First-principles data

Compound; Space group; System; Theory; Result
ordered Si0.5Ge0.25Sn0.25; P-4m2, no. 115; under biaxial strain of -2.4% in the (001) plane; GFN1-xTB (tight binding); "E_strain 8.807 meV/atom; average in-plane stress (σxx + σyy)/2 (tensile > 0) -2.342 GPa"
barium chromium manganese oxide (Ba2CrMnO6); P-3m1, no. 164; under biaxial strain of +2% in the (0001) plane; PET-OMat-S (machine-learned potential); "E_strain 6.504 meV/atom; average in-plane stress (σxx + σyy)/2 (tensile > 0) 3.578 GPa"
L11 PtCu; R-3m; +0.5% biaxial strain in the (0001) plane; MEAM (force field); "E_strain 0.675 meV/atom; average in-plane stress (σxx + σyy)/2 (tensile > 0) 1.540 GPa"
CdZnS2; Pm; -0.75% biaxial strain in the (001) plane; PET-OMat-S (machine-learned potential); "E_strain 0.901 meV/atom; average in-plane stress (σxx + σyy)/2 (tensile > 0) -0.844 GPa"
Ge2Sb2SeTe4; Cm, no. 8; under biaxial strain of -4.5% in the (010) plane; MACE-MPA-0 (machine-learned potential); "E_strain 17.16 meV/atom; average in-plane stress (σxx + σyy)/2 (tensile > 0) -2.612 GPa"
AlBN2; P3m1, no. 156; under biaxial strain of -4.5% in the (0001) plane; PBE; "E_strain 64.43 meV/atom; average in-plane stress (σxx + σyy)/2 (tensile > 0) -29.37 GPa"
Bi7AsSe4; P3m1, no. 156; +4.5% [1-100]/[0001] shear strain; GFN1-xTB (tight binding); "E_strain -5.479 meV/atom; shear stress component 0.110 GPa"
potassium bismuth hafnium oxide (KBiHf2O6); Pmm2, no. 25; under uniaxial strain of -1.5% in the [100] direction; PBEsol; "E_strain 2.441 meV/atom; uniaxial stress (+ tensile, − compressive) -3.565 GPa"
PbSi3C3Sn; P3m1, no. 156; +1.6% biaxial strain parallel to (0001), zero out-of-plane strain; rev-vdW-DF2; "E_strain 8.877 meV/atom; average in-plane stress (σxx + σyy)/2 (tensile > 0) 5.709 GPa"
MgB2H8; P42nm; -0.5% biaxial strain in the (100) plane; MACE-MPA-0 (machine-learned potential); "E_strain 0.069 meV/atom; average in-plane stress (σxx + σyy)/2 (tensile > 0) -0.253 GPa"
Zr3GeO8; I-42m, no. 121; +2.4% biaxial strain parallel to (001), zero out-of-plane strain; PET-OMat-S+D3(BJ) (machine-learned potential); "E_strain 20.57 meV/atom; average in-plane stress (σxx + σyy)/2 (tensile > 0) 11.85 GPa"
ordered CdS0.5Te0.5; P3m1, no. 156; +3% biaxial strain parallel to (0001), zero out-of-plane strain; r2SCAN; "E_strain 16.94 meV/atom; average in-plane stress (σxx + σyy)/2 (tensile > 0) 2.806 GPa"
CsCl-type potassium iodide; -; under biaxial strain of +1.6% in the (110) plane; PET-OMAD-S+D3(BJ) (machine-learned potential); "E_strain 1.712 meV/atom; average in-plane stress (σxx + σyy)/2 (tensile > 0) 0.470 GPa"
NaCuSe; P4/nmm; +1% uniaxial strain along [110]; PBEsol; "E_strain 0.206 meV/atom; uniaxial stress (+ tensile, − compressive) 0.420 GPa"
SRO; Imma, no. 74; +3% [010]/[100] shear strain; PET-OMat-S (machine-learned potential); "E_strain 0.403 meV/atom; shear stress component 0.114 GPa"
Na3H6TaO7; R3; +2.4% biaxial strain in the (0001) plane; PET-MAD-S 1.6+D3(BJ) (machine-learned potential); "E_strain 2.760 meV/atom; average in-plane stress (σxx + σyy)/2 (tensile > 0) 1.881 GPa"
sodium silver fluoride (Na3Ag2F5); Immm, no. 71; under uniaxial strain of +2% in the [001] direction; PET-MAD-S 1.6 (machine-learned potential); "E_strain 0.743 meV/atom; uniaxial stress (+ tensile, − compressive) 0.887 GPa"
L12 Pd3Au; -; under biaxial strain of +2% in the (110) plane; EAM (force field); "E_strain 8.270 meV/atom; average in-plane stress (σxx + σyy)/2 (tensile > 0) 4.269 GPa"
barium lead titanium oxide (BaPbTi2O6); Amm2, no. 38; ε = +1.6% along [001], all other strain components zero; PBEsol; "E_strain 1.399 meV/atom; uniaxial stress (+ tensile, − compressive) 2.595 GPa"
potassium silver sulfide (K5AgS3); P-62m, no. 189; +3% biaxial strain parallel to (0001), zero out-of-plane strain; PBEsol; "E_strain 9.355 meV/atom; average in-plane stress (σxx + σyy)/2 (tensile > 0) 1.474 GPa"
zinc-blende AlAs; F-43m; -1.6% biaxial strain in the (110) plane; CHGNet 0.3.0 (machine-learned potential); "E_strain 1.526 meV/atom; average in-plane stress (σxx + σyy)/2 (tensile > 0) -0.621 GPa"
ordered Mg0.5Zn0.5O; R-3m, no. 166; under uniaxial strain of -2.4% in the [1-100] direction; rigid-ion Morse (force field); "E_strain 4.734 meV/atom; uniaxial stress (+ tensile, − compressive) -6.823 GPa"
ScNi2; Fd-3m; -1% biaxial strain in the (001) plane; PET-OMAD-S (machine-learned potential); "E_strain 1.807 meV/atom; average in-plane stress (σxx + σyy)/2 (tensile > 0) -2.237 GPa"
zirconium nitride; P63/mmc, no. 194; under uniaxial strain of -0.5% in the [0001] direction; SevenNet-0 (machine-learned potential); "E_strain 0.414 meV/atom; uniaxial stress (+ tensile, − compressive) -2.086 GPa"
intermetallic Pd2Cu3; P4/mmm, no. 123; +1.12% [110]/[001] shear strain; PET-MAD-S 1.6 (machine-learned potential); "E_strain 0.454 meV/atom; shear stress component 1.055 GPa"
titanium niobium nitride (Ti4NbN5); R-3m, no. 166; ε = +1.6% along [0001], all other strain components zero; GFN1-xTB (tight binding); "E_strain 2.463 meV/atom; uniaxial stress (+ tensile, − compressive) 5.278 GPa"
ordered Mg0.2Hg0.8S; I-4, no. 82; ε = +3% along [110], all other strain components zero; PET-MAD-S 1.6+D3(BJ) (machine-learned potential); "E_strain 4.984 meV/atom; uniaxial stress (+ tensile, − compressive) 2.162 GPa"
Cd2SeSO8; Pm, no. 6; under biaxial strain of +2% in the (001) plane; SevenNet-0 (machine-learned potential); "E_strain 3.120 meV/atom; average in-plane stress (σxx + σyy)/2 (tensile > 0) 1.800 GPa"
mercuric oxide; P3221, no. 154; +1.5% biaxial strain parallel to (0001), zero out-of-plane strain; PBE+D3(BJ); "E_strain 1.113 meV/atom; average in-plane stress (σxx + σyy)/2 (tensile > 0) 0.927 GPa"
Co9S8; Fm-3m; +1.5% biaxial strain in the (001) plane; MACE-MPA-0 (machine-learned potential); "E_strain 4.319 meV/atom; average in-plane stress (σxx + σyy)/2 (tensile > 0) 3.269 GPa"
HfZr3O8; C222; +3% biaxial strain in the (100) plane; LDA; "E_strain 13.09 meV/atom; average in-plane stress (σxx + σyy)/2 (tensile > 0) 5.196 GPa"
WGeSi; Cm; -4.5% uniaxial strain along [010]; SevenNet-l3i5 (machine-learned potential); "E_strain 12.27 meV/atom; uniaxial stress (+ tensile, − compressive) -5.859 GPa"